{"compound": "α-cristobalite SiO2(101) with mixed OSiMe3/OH termination (2.4 and 2.4 nm⁻², respectively)", "system": "etch step (*O)Si(CH3)3 + COF2(g) → (*O)SiF(CH3)2 + CH3(COF)(g) (COF2 replacing CH3), 1.63 nm² surface cell", "method": "ωB97M-V//r2SCAN+rVV10 with a CCSD(T) cluster correction", "remark": "r2SCAN+rVV10 missed its lab check on barriers; the saddle may be that of another motion", "ΔE‡ relative to the adsorbed state [eV]": 1.89, "ΔE_TS (relative to the separated reactants) [eV]": 1.53, "backward barrier from the adsorbed product state [eV]": 4.17, "overall barrier including desorption (largest rise from any state to a later one) [eV]": 1.89}